Computed values

[PET-OMAD-S (machine-learned potential)] Ga3LaRh (I4mm, No. 107): Hill shear modulus = 21.52 GPa, VRH Young's modulus = 59.67 GPa, elastic stiffness constant C11 = 108.7 GPa, elastic stiffness constant C12 = 70.82 GPa, elastic stiffness constant C13 = 72.70 GPa, elastic stiffness constant C33 = 143.5 GPa
[HISS] B2La3N4, slab model of the (100) surface, with a thickness of about 7 Å: calculated Eg = 0.00 eV
[DFT-HSE06] monoclinic As2Zn, substitutional Mn on the Zn site (site 1 of 2), site fraction 1/8 (remark: doubtful: it includes the strain energy of another functional's geometry): ΔE_sub = 0.15 eV
[DFT-r2SCAN] (100)-oriented D1a MoNi4 surface, film 5.7 angstroms in thickness: surface formation energy = 3.12 J/m²
[DFT-r2SCAN] Cu3O8V2, slab model of the (001) surface, ca. 12 Å thick, outermost oxygen exchanged for sulfur: calculated Eg = 0.00 eV
[DFT (LDA)] FTi, substitutional O on the F site in a sheet, site fraction 1/18: DOS near EF (about ±0.4 eV) = 0.219 states/eV per atom
[r²SCAN+D3(BJ)] Bi2Sb4SeTe8 (Cm, No. 8), 2D form, 1L (remark: doubtful): IP = 5.19 eV
[DFT-HSE06] Mg2CdHgTeSe3 (P1): calculated Eg = 1.91 eV